At the TPSS level, W2ZnO4 (Fd-3m) (remark: doubtful: it includes the strain energy of another functional's geometry) shows an enthalpy of formation of -1.20 eV/atom.